DFT results

At the DFT (LDA) level, gallium replacing silicon (site 3 of 5) in orthorhombic VCoNi₃Si₇ (Amm2) (1 out of 14) (remark: doubtful: it includes the strain energy of another functional's geometry) shows a substitution energy E_sub of 0.13 eV.
According to HISS, La5NS4 (I4/mmm) has a theoretical band gap of 0.00 eV.